First-principles data

germanium (110), monolayer hydrogen-terminated (one H per top Ge atom), after 0.7 H per nm² are replaced by bromine, 1.36 nm² surface cell / r²SCAN+rVV10 (remark: this method missed its lab check on level shifts) / valence band maximum of the slab's upper half relative to vacuum: -4.67 eV / lowest empty level of the top half of the slab, measured from vacuum: -3.65 eV